First-principles data

AgPt2Se4 (space group P2/m) was studied in DFT-r2SCAN, where its density-of-states mass of conduction electrons equals 0.34 m_e, its effective DOS Nc (T = 300 K) equals 4.9e+18 per cm³, its energy offset of the second conduction band from the first equals 0.26 eV, its valence-band hole effective mass equals 0.78 m_e, its density of states effective mass of holes equals 1.1 m_e and its Nv at 300 K equals 2.8e+19 per cm³.
Within r2SCAN+rVV10, C22H28I4N4O2PtS2 (space group No. 2) is found to have a density-of-states mass of conduction electrons of 2.0 m_e, an effective DOS Nc (T = 300 K) of 7.1e+19 per cm³, an energy offset of the second conduction band from the first of 0.55 eV, a valence-band hole effective mass of 1.9 m_e, a density of states effective mass of holes of 3.8 m_e and a Nv at 300 K of 1.8e+20 per cm³.
Within DFT-r2SCAN, MgO (magnesium oxide) (space group No. 72) is found to have a density-of-states mass of conduction electrons of 0.41 m_e, an effective DOS Nc (T = 300 K) of 6.6e+18 per cm³, an energy offset of the second conduction band from the first of 1.67 eV, a valence-band hole effective mass of 1.1 m_e, a density of states effective mass of holes of 1.3 m_e and a Nv at 300 K of 3.8e+19 per cm³.
Within r2SCAN+U+rVV10, HgMnBr3 (space group No. 12) is found to have a density-of-states mass of conduction electrons of 2.0 m_e, an effective DOS Nc (T = 300 K) of 7.3e+19 per cm³, a gap to the next-higher conduction band in the same spin channel of 0.28 eV, a valence-band hole effective mass of 3.3 m_e, a density of states effective mass of holes of 6.0 m_e and a Nv at 300 K of 3.7e+20 per cm³.
Ho2O3 (holmium oxide) (space group No. 12) was studied in DFT-r2SCAN, where its density-of-states mass of conduction electrons equals 1.1 m_e, its effective DOS Nc (T = 300 K) equals 2.8e+19 per cm³, its energy offset of the second conduction band from the first equals 0.72 eV, its valence-band hole effective mass equals 3.1 m_e, its density of states effective mass of holes equals 3.9 m_e and its Nv at 300 K equals 2e+20 per cm³.
Within DFT-r2SCAN, YSiF7 (space group P21/c) is found to have a density-of-states mass of conduction electrons of 9.9 m_e, an effective DOS Nc (T = 300 K) of 7.8e+20 per cm³, an energy offset of the second conduction band from the first of 0.00 eV, a valence-band hole effective mass of 22 m_e, a density of states effective mass of holes of 19 m_e and a Nv at 300 K of 2.1e+21 per cm³.
Bi4ZnO9 (space group No. 13) was studied in DFT-r2SCAN, where its density-of-states mass of conduction electrons equals 2.2 m_e, its effective DOS Nc (T = 300 K) equals 8.4e+19 per cm³, its energy offset of the second conduction band from the first equals 0.31 eV, its valence-band hole effective mass equals 4.7 m_e, its density of states effective mass of holes equals 9.9 m_e and its Nv at 300 K equals 7.9e+20 per cm³.
Mg6CoO8 (space group No. 225) was studied in r2SCAN+U, where its density-of-states mass of conduction electrons equals 2.5 m_e, its effective DOS Nc (T = 300 K) equals 1e+20 per cm³, its gap to the next-higher conduction band in the same spin channel equals 0.04 eV, its valence-band hole effective mass equals 7.4 m_e, its density of states effective mass of holes equals 11 m_e and its Nv at 300 K equals 9.3e+20 per cm³.
Within r2SCAN+U, CuMg30NiO32 (space group No. 123) is found to have a density-of-states mass of conduction electrons of 10 m_e, an effective DOS Nc (T = 300 K) of 8.3e+20 per cm³, a gap to the next-higher conduction band in the same spin channel of 3.18 eV, an absolute energy difference between the majority- and minority-spin conduction band edges of 2.51 eV, a valence-band hole effective mass of 25 m_e and a density of states effective mass of holes of 8.3 m_e.
Ba3Bi2WO9 (space group No. 165) was studied in DFT-r2SCAN, where its density-of-states mass of conduction electrons equals 2.4 m_e, its effective DOS Nc (T = 300 K) equals 9.3e+19 per cm³, its energy offset of the second conduction band from the first equals 0.00 eV, its valence-band hole effective mass equals 0.43 m_e, its density of states effective mass of holes equals 0.47 m_e and its Nv at 300 K equals 8.1e+18 per cm³.
AgTiTeO6 (space group No. 15) was studied in DFT-r2SCAN, where its density-of-states mass of conduction electrons equals 3.1 m_e, its effective DOS Nc (T = 300 K) equals 1.3e+20 per cm³, its gap to the next-higher conduction band in the same spin channel equals 0.06 eV, its valence-band hole effective mass equals 3.1 m_e, its density of states effective mass of holes equals 4.1 m_e and its Nv at 300 K equals 2.1e+20 per cm³.
Within r2SCAN+U, Ra2LuMoO6 (space group No. 71) is found to have a density-of-states mass of conduction electrons of 1.3 m_e, an effective DOS Nc (T = 300 K) of 3.6e+19 per cm³, a gap to the next-higher conduction band in the same spin channel of 0.44 eV, a valence-band hole effective mass of 3.8 m_e, a density of states effective mass of holes of 4.8 m_e and a Nv at 300 K of 2.6e+20 per cm³.
Ra2SrRhO6 (space group No. 225) was studied in DFT-r2SCAN, where its density-of-states mass of conduction electrons equals 1.1 m_e, its effective DOS Nc (T = 300 K) equals 2.8e+19 per cm³, its gap to the next-higher conduction band in the same spin channel equals 0.39 eV, its valence-band hole effective mass equals 3.8 m_e, its density of states effective mass of holes equals 5.7 m_e and its Nv at 300 K equals 3.4e+20 per cm³.
Within r2SCAN+rVV10, PbF4 (lead tetrafluoride) (space group No. 139) is found to have a density-of-states mass of conduction electrons of 0.65 m_e, an effective DOS Nc (T = 300 K) of 1.3e+19 per cm³, a valence-band hole effective mass of 6.7 m_e, a density of states effective mass of holes of 13 m_e, a Nv at 300 K of 1.2e+21 per cm³ and an energy offset between the first and second valence bands of 0.00 eV.
Within DFT-r2SCAN, NaCaBiO3 (space group C2/c) is found to have a density-of-states mass of conduction electrons of 1.2 m_e, an effective DOS Nc (T = 300 K) of 3.5e+19 per cm³, an energy offset of the second conduction band from the first of 0.50 eV, a valence-band hole effective mass of 1.6 m_e, a density of states effective mass of holes of 3.0 m_e and a Nv at 300 K of 1.3e+20 per cm³.
Ca2CuO2Br (space group R-3m) was studied in DFT-r2SCAN, where its density-of-states mass of conduction electrons equals 2.8 m_e, its effective DOS Nc (T = 300 K) equals 1.2e+20 per cm³, its energy offset of the second conduction band from the first equals 1.73 eV, its valence-band hole effective mass equals 22 m_e, its density of states effective mass of holes equals 31 m_e and its Nv at 300 K equals 4.3e+21 per cm³.
Within r2SCAN+rVV10, K2BeSnS4 (space group No. 82) is found to have a density-of-states mass of conduction electrons of 0.57 m_e, an effective DOS Nc (T = 300 K) of 1.1e+19 per cm³, an energy offset of the second conduction band from the first of 1.17 eV, a valence-band hole effective mass of 0.93 m_e, a density of states effective mass of holes of 0.92 m_e and a Nv at 300 K of 2.2e+19 per cm³.
Within DFT-r2SCAN, CuHg2GaS4 (space group No. 82) is found to have a density-of-states mass of conduction electrons of 0.049 m_e, an effective DOS Nc (T = 300 K) of 2.7e+17 per cm³, an energy offset of the second conduction band from the first of 2.08 eV, a valence-band hole effective mass of 0.95 m_e, a density of states effective mass of holes of 2.0 m_e and a Nv at 300 K of 6.9e+19 per cm³.
RbCuTe (space group P-6m2) was studied in r2SCAN+rVV10, where its density-of-states mass of conduction electrons equals 0.17 m_e, its effective DOS Nc (T = 300 K) equals 1.8e+18 per cm³, its energy offset of the second conduction band from the first equals 1.05 eV, its valence-band hole effective mass equals 0.43 m_e, its density of states effective mass of holes equals 1.2 m_e and its Nv at 300 K equals 3.5e+19 per cm³.
RbScVCl6 (space group P-31c) was studied in r2SCAN+U+rVV10, where its density-of-states mass of conduction electrons equals 19 m_e, its effective DOS Nc (T = 300 K) equals 2.1e+21 per cm³, its gap to the next-higher conduction band in the same spin channel equals 0.00 eV, its absolute energy difference between the majority- and minority-spin conduction band edges equals 0.00 eV, its density of states effective mass of holes equals 21 m_e and its Nv at 300 K equals 2.4e+21 per cm³.
Ca2TaVO6 (space group No. 2) was studied in r2SCAN+U, where its density-of-states mass of conduction electrons equals 14 m_e, its effective DOS Nc (T = 300 K) equals 1.3e+21 per cm³, its gap to the next-higher conduction band in the same spin channel equals 0.01 eV, its valence-band hole effective mass equals 3.4 m_e, its density of states effective mass of holes equals 11 m_e and its Nv at 300 K equals 8.9e+20 per cm³.
AgCrTiS4 (space group P2) was studied in DFT-r2SCAN, where its density-of-states mass of conduction electrons equals 6.0 m_e, its effective DOS Nc (T = 300 K) equals 3.7e+20 per cm³, its gap to the next-higher conduction band in the same spin channel equals 0.00 eV, its valence-band hole effective mass equals 0.42 m_e, its density of states effective mass of holes equals 0.48 m_e and its Nv at 300 K equals 8.4e+18 per cm³.
BaCa2MoN4 (space group No. 31) was studied in DFT-r2SCAN, where its density-of-states mass of conduction electrons equals 2.3 m_e, its effective DOS Nc (T = 300 K) equals 8.8e+19 per cm³, its energy offset of the second conduction band from the first equals 0.05 eV, its valence-band hole effective mass equals 2.2 m_e, its density of states effective mass of holes equals 4.0 m_e and its Nv at 300 K equals 2e+20 per cm³.
Fr4KLiGa2F12 (space group No. 166) was studied in DFT-r2SCAN, where its density-of-states mass of conduction electrons equals 0.42 m_e, its effective DOS Nc (T = 300 K) equals 6.7e+18 per cm³, its energy offset of the second conduction band from the first equals 1.65 eV, its valence-band hole effective mass equals 31 m_e, its density of states effective mass of holes equals 26 m_e and its Nv at 300 K equals 3.4e+21 per cm³.